## AlBiO3 in Pcca, no. 54
r2SCAN results
compression modulus: 99 GPa

## Cr23C6-type Al3B6Co20, (1 1 1) surface plane
r2SCAN results
surface energy γ: 2.28 J m⁻²

## SnNb2O6 (tin niobate) in C2/c, no. 15
HSE06 with spin-orbit coupling where it matters, over all directions results
CBM effective mass: 2.12 m_0

## Ga3SiY3 in Imm2, no. 44
r2SCAN results
remark: the magnetic order is undecided
net spin moment: 0.11 μ_B/atom

## ErO19Ta7 in P-6c2, no. 188
HSE06 results
remark: 4f levels left out
calculated bandgap: 4.84 eV

## t-zirconia, Be interstitial defect (Be_i)
the study of a defect (r²SCAN, against HSE06's band edges, with one trapped carrier's self-interaction removed) results
defect formation energy (DFE) with EF at the center of the band gap, under defect-favoring growth conditions: -1.19 eV
ΔEf of the interstitial (EF at mid-gap, μ of the pure element): -1.81 eV

## Bi2MgO4 in C2/m
a fit to the RPA's screening (on r²SCAN's bands) results
reciprocal screening length: 1.32 Å⁻¹

## Ag2InY in Fm-3m, no. 225
r²SCAN+rVV10 results
shear modulus: 30 GPa
elastic modulus (E): 80 GPa